Simulation summary

[DFT (r2SCAN)] Ga1 Ir2 Si1 Y1 (100) (P4/nmm), 4.1 Å slab: γ_surf = 1.70 J/m^2
[DFT (PBEsol)] MoCo3Al2 (P4/mmm), (101) surface, 7.9 Å film: γ_surf = 3.06 J/m^2
[DFT (PBEsol)] Ca3 Ge4 Zn2 (010) (C2/m), 8.4 Å slab: γ_surf = 0.90 J/m^2
[BLYP+D3] In2 Se5 (100) (I4/m), 10.9 Å slab (remark: doubtful: it includes the strain energy of another functional's geometry): γ_surf = 0.44 J/m^2
[DFT-LDA] Cd1 Te1 (100) (Pbca), 7.8 Å slab (remark: doubtful: it includes the strain energy of another functional's geometry): γ_surf = 0.14 J/m^2
[SCAN+rVV10] Br4 Cs1 S1 Ta1 (100) (C2), 16.9 Å slab (remark: doubtful: it includes the strain energy of another functional's geometry): γ_surf = 0.11 J/m^2
[r2SCAN+rVV10] Ag1 Cr1 Sr1 Te3 (001) (P21/m), 9.4 Å slab: γ_surf = 0.50 J/m^2
[r2SCAN+D3(BJ)] CuSbSe (Pnma), (010) surface, 10.2 Å film: γ_surf = 0.58 J/m^2
[DFT (r2SCAN)] W3RuIr2 (P4/mmm), (101) surface, 5.4 Å film: γ_surf = 3.08 J/m^2
[PET-MAD-S 1.6 (machine-learned potential)] Nb1 Sb1 Ti1 (100) (I4mm), 8.8 Å slab: γ_surf = 1.86 J/m^2
[hybrid DFT (HSE06)] Pb4SnS5 (I4/m), (100) surface, 13.9 Å film: γ_surf = 0.25 J/m^2
[MACE-MPA-0 (machine-learned potential)] Bi2 O6 Zn1 (11-20) (P-31m), 8.2 Å slab: γ_surf = 0.58 J/m^2
[hybrid DFT (HSE06)] Ba2AgCu (P21/m), (010) surface, 9.3 Å film (remark: doubtful: it includes the strain energy of another functional's geometry): γ_surf = 0.43 J/m^2
[DFT (r2SCAN)] B19 MoRh (Pmma), (100) surface, 11.0 Å film: γ_surf = 2.51 J/m^2
[MEAM (force field)] Fe3 Mn1 Ni1 (11-20) (R3m), 8.5 Å slab: γ_surf = 2.10 J/m^2
[DFT (PBEsol)] Mn1 Si1 Sm1 (100) (P4/nmm), 5.9 Å slab: γ_surf = 1.46 J/m^2